Simulation summary

Calculations on Ta2Nb5 (R-3m) with PBEsol yield a C33 of 235.2 GPa, a C44 of 51.36 GPa, a Poisson's ratio (Hill) of 0.396, a polycrystalline longitudinal sound velocity of 4.686 km s⁻¹, an isotropic aggregate V_S of 1.944 km s⁻¹ and a Debye temperature Θ_D from the average sound velocity of 251.9 K.
With PBEsol, we obtain for La5CS4 (I4/m) a C33 of 211.0 GPa, a C44 of 31.44 GPa, a Poisson's ratio (Hill) of 0.272, a polycrystalline longitudinal sound velocity of 5.143 km s⁻¹, an isotropic aggregate V_S of 2.877 km s⁻¹ and a Debye temperature Θ_D from the average sound velocity of 331.5 K.
Calculations on NiMn5 (P-62m) with r2SCAN yield a C33 of 551.9 GPa, a C44 of 121.1 GPa, a Poisson's ratio (Hill) of 0.337, a polycrystalline longitudinal sound velocity of 7.095 km s⁻¹, an isotropic aggregate V_S of 3.514 km s⁻¹ and a Debye temperature Θ_D from the average sound velocity of 538.9 K.
Calculations on Pt8W (I4/mmm) with PBEsol yield a C33 of 396.4 GPa, a C44 of 123.5 GPa, a Poisson's ratio (Hill) of 0.351, a polycrystalline longitudinal sound velocity of 4.457 km s⁻¹, an isotropic aggregate V_S of 2.136 km s⁻¹ and a Debye temperature Θ_D from the average sound velocity of 289.8 K.
With PBEsol, we obtain for GaAuCr4C2 (P-6m2) a C33 of 351.0 GPa, a C44 of 78.76 GPa, a Poisson's ratio (Hill) of 0.305, a polycrystalline longitudinal sound velocity of 6.032 km s⁻¹, an isotropic aggregate V_S of 3.194 km s⁻¹ and a Debye temperature Θ_D from the average sound velocity of 475.9 K.
With PBEsol, we obtain for Rh3MgCa2 (P6_3/mmc) a C33 of 158.9 GPa, a C44 of 16.39 GPa, a Poisson's ratio (Hill) of 0.364, a polycrystalline longitudinal sound velocity of 4.725 km s⁻¹, an isotropic aggregate V_S of 2.187 km s⁻¹ and a Debye temperature Θ_D from the average sound velocity of 279.1 K.
Calculations on AlMoV2 (P4_2/mmc) with PBEsol yield a C33 of 289.4 GPa, a C44 of 46.20 GPa and a Poisson's ratio (Hill) of 0.360.
With rVV10, we obtain for MnAlSi (I4mm) a C33 of 281.4 GPa, a C44 of 184.2 GPa, a Poisson's ratio (Hill) of 0.182, a polycrystalline longitudinal sound velocity of 8.415 km s⁻¹, an isotropic aggregate V_S of 5.247 km s⁻¹ and a Debye temperature Θ_D from the average sound velocity of 746.7 K.
Calculations on TaIr3 (R-3m) with PBEsol yield a C33 of 711.2 GPa, a C44 of 187.6 GPa, a Poisson's ratio (Hill) of 0.249, a polycrystalline longitudinal sound velocity of 5.465 km s⁻¹, an isotropic aggregate V_S of 3.160 km s⁻¹ and a Debye temperature Θ_D from the average sound velocity of 426.8 K.
With PBEsol, we obtain for Sr2YS3 (P-3m1) a C33 of 113.8 GPa, a C44 of 58.31 GPa, a Poisson's ratio (Hill) of 0.236, a polycrystalline longitudinal sound velocity of 5.500 km s⁻¹, an isotropic aggregate V_S of 3.235 km s⁻¹ and a Debye temperature Θ_D from the average sound velocity of 370.1 K.
With PBEsol, we obtain for In4AgRh5 (P4/mmm) a C33 of 229.2 GPa, a C44 of 94.58 GPa, a Poisson's ratio (Hill) of 0.331, a polycrystalline longitudinal sound velocity of 4.835 km s⁻¹, an isotropic aggregate V_S of 2.429 km s⁻¹ and a Debye temperature Θ_D from the average sound velocity of 321.9 K.
Calculations on lithium borocarbide (P-6m2) with PBEsol yield a C33 of 201.9 GPa, a C44 of 41.18 GPa and a Poisson's ratio (Hill) of 0.190.
With PBEsol, we obtain for Al2Co3W (P4/mmm) a C33 of 341.2 GPa, a C44 of 175.1 GPa, a Poisson's ratio (Hill) of 0.246, a polycrystalline longitudinal sound velocity of 6.518 km s⁻¹, an isotropic aggregate V_S of 3.783 km s⁻¹ and a Debye temperature Θ_D from the average sound velocity of 550.7 K.
Calculations on Bi2LiK2Rb3 (R-3m) with HSE06 yield a C33 of 27.58 GPa, a C44 of 2.40 GPa and a Poisson's ratio (Hill) of 0.300.
With PBEsol, we obtain for NaRbTeBr6 (P312) a C33 of 8.07 GPa, a C44 of 4.87 GPa, a Poisson's ratio (Hill) of 0.355, a polycrystalline longitudinal sound velocity of 1.902 km s⁻¹, an isotropic aggregate V_S of 0.902 km s⁻¹ and a Debye temperature Θ_D from the average sound velocity of 89.69 K.
Calculations on MgBeSn2P4 (I-4) with PBEsol yield a C33 of 108.8 GPa, a C44 of 46.25 GPa, a Poisson's ratio (Hill) of 0.281, a polycrystalline longitudinal sound velocity of 5.587 km s⁻¹, an isotropic aggregate V_S of 3.085 km s⁻¹ and a Debye temperature Θ_D from the average sound velocity of 365.1 K.
With PBEsol, we obtain for Pt3B2 (R-3c) a C33 of 278.8 GPa, a C44 of 138.5 GPa, a Poisson's ratio (Hill) of 0.348, a polycrystalline longitudinal sound velocity of 4.818 km s⁻¹, an isotropic aggregate V_S of 2.326 km s⁻¹ and a Debye temperature Θ_D from the average sound velocity of 339.2 K.
With PBEsol, we obtain for MoW2TaP4 (P-6m2) a C33 of 502.3 GPa, a C44 of 198.9 GPa, a Poisson's ratio (Hill) of 0.252, a polycrystalline longitudinal sound velocity of 6.277 km s⁻¹, an isotropic aggregate V_S of 3.616 km s⁻¹ and a Debye temperature Θ_D from the average sound velocity of 490.2 K.
Calculations on Mo3BaTe3 (P6_3/m) with r2SCAN yield a C33 of 172.7 GPa, a C44 of 37.55 GPa, a Poisson's ratio (Hill) of 0.256, a polycrystalline longitudinal sound velocity of 3.554 km s⁻¹, an isotropic aggregate V_S of 2.035 km s⁻¹ and a Debye temperature Θ_D from the average sound velocity of 225.7 K.
With PBEsol, we obtain for Pt4Cu3Al (C2/m) (remark: doubtful: it relaxed to a cell whose proportions differ from the given one's by over 8%) a C33 of 238.3 GPa, a C44 of 109.5 GPa, a Poisson's ratio (Hill) of 0.353, a polycrystalline longitudinal sound velocity of 4.548 km s⁻¹, an isotropic aggregate V_S of 2.169 km s⁻¹ and a Debye temperature Θ_D from the average sound velocity of 305.7 K.
With PBEsol, we obtain for Nb4TaSi3 (I4/mcm) a C33 of 357.8 GPa, a C44 of 92.23 GPa, a Poisson's ratio (Hill) of 0.264, a polycrystalline longitudinal sound velocity of 6.574 km s⁻¹, an isotropic aggregate V_S of 3.723 km s⁻¹ and a Debye temperature Θ_D from the average sound velocity of 492.2 K.
With PBEsol, we obtain for Au2Ca2Ba (I4/mmm) a C33 of 64.86 GPa, a C44 of 5.49 GPa, a Poisson's ratio (Hill) of 0.380, a polycrystalline longitudinal sound velocity of 2.755 km s⁻¹, an isotropic aggregate V_S of 1.213 km s⁻¹ and a Debye temperature Θ_D from the average sound velocity of 131.3 K.
With PBEsol, we obtain for In3TiZr4 (I4/mmm) a C33 of 150.9 GPa, a C44 of 76.99 GPa, a Poisson's ratio (Hill) of 0.299, a polycrystalline longitudinal sound velocity of 4.741 km s⁻¹, an isotropic aggregate V_S of 2.537 km s⁻¹ and a Debye temperature Θ_D from the average sound velocity of 306.8 K.
Calculations on CuPdHf (P4/mmm) with r2SCAN yield a C33 of 299.4 GPa, a C44 of 67.96 GPa and a Poisson's ratio (Hill) of 0.335.
With PBEsol, we obtain for Nb4TiGe3 (I4/mcm) a C33 of 310.1 GPa, a C44 of 72.26 GPa, a Poisson's ratio (Hill) of 0.281, a polycrystalline longitudinal sound velocity of 6.172 km s⁻¹, an isotropic aggregate V_S of 3.404 km s⁻¹ and a Debye temperature Θ_D from the average sound velocity of 447.7 K.
With PBEsol, we obtain for Zr2Ta3C5 (R-3m) a C33 of 539.6 GPa, a C44 of 241.5 GPa and a Poisson's ratio (Hill) of 0.214.
With PBEsol, we obtain for In4ZnPd (P4/mmm) a C33 of 85.64 GPa, a C44 of 32.38 GPa, a Poisson's ratio (Hill) of 0.321, a polycrystalline longitudinal sound velocity of 3.545 km s⁻¹, an isotropic aggregate V_S of 1.821 km s⁻¹ and a Debye temperature Θ_D from the average sound velocity of 216.7 K.
Calculations on La2AsSe (I4_1/amd) with PBEsol yield a C33 of 181.3 GPa, a C44 of 24.66 GPa, a Poisson's ratio (Hill) of 0.268, a polycrystalline longitudinal sound velocity of 4.499 km s⁻¹, an isotropic aggregate V_S of 2.535 km s⁻¹ and a Debye temperature Θ_D from the average sound velocity of 276.9 K.
Calculations on Au3RhCa4 (R-3m) with PBEsol yield a C33 of 99.34 GPa, a C44 of 23.04 GPa, a Poisson's ratio (Hill) of 0.316, a polycrystalline longitudinal sound velocity of 3.420 km s⁻¹, an isotropic aggregate V_S of 1.775 km s⁻¹ and a Debye temperature Θ_D from the average sound velocity of 211.7 K.
Calculations on Pb5SnS3Se3 (P3m1) with PBEsol yield a C33 of 79.37 GPa, a C44 of 48.26 GPa and a Poisson's ratio (Hill) of 0.264.
With PBEsol, we obtain for Ir3Ga2Al (P4/mmm) a C33 of 306.1 GPa, a C44 of 85.65 GPa, a Poisson's ratio (Hill) of 0.365, a polycrystalline longitudinal sound velocity of 4.765 km s⁻¹, an isotropic aggregate V_S of 2.197 km s⁻¹ and a Debye temperature Θ_D from the average sound velocity of 308.5 K.
Calculations on Ta10Ge7 (P-31m) with PBEsol yield a C33 of 350.0 GPa, a C44 of 83.46 GPa, a Poisson's ratio (Hill) of 0.293, a polycrystalline longitudinal sound velocity of 4.928 km s⁻¹, an isotropic aggregate V_S of 2.665 km s⁻¹ and a Debye temperature Θ_D from the average sound velocity of 349.4 K.